DFT results

When manganese replacing rhodium (Mn_Rh) in MoIr2Rh (Cmcm, no. 63) (1 in 8) is calculated with PBEsol, the mean density of states in a window of roughly ±0.4 eV centred on EF is 0.643 states/eV per atom.
We ran r²SCAN on a Fe2Ir3Zn(1 1 0) slab (P4/mmm, no. 123) (5.7 Å film) and found that its magnetic moment is 1.36 μ_B/atom.
When a sheet of CrPd2O6 (C2/m) (1 layer) is calculated with HSE06, the largest on-site spin moment is 1.842 μ_B.
We ran r²SCAN on cadmium replacing tin (Cd_Sn) in zeta-Cu10Sn3 (P63/m, no. 176) (1 in 6) and found that its lattice parameter a is 7.224 Å, its c-axis length is 7.927 Å, its average distance from the dopant site to its 13 nearest neighbors is 2.763 Å and its per-atom volume change ΔV/V0 is -0.538 %.